DFT results

When the band of the bend of GeH bonded to two Si (mixed with the bend of H bonded to Ge and Si; the higher in wavenumber of 2 such; one mode per cell) at the reacting site after the step Cl* + H* → HCl(g) (with both atoms from the first of two neighbouring top atoms that aren't dimerised (SiH-Cl and GeH-H); each site atom also has an outer H) on (2×1) Si(001) with H termination everywhere else (2.4 nm² cell) is calculated with r2SCAN+rVV10 (remark: the product may have lower forms), the contribution of the assigned motion to the band is 74 %.